Simulation summary

revTPSS gives MgZn5As4 (P-42m) a calculated bandgap energy of 0.00 eV. GFN1-xTB (tight binding) predicts that GeSi2N4 (Cc) ((001) biaxial strain, ε = -1.5%) has a cell volume per atom of 10.7 Å3/atom.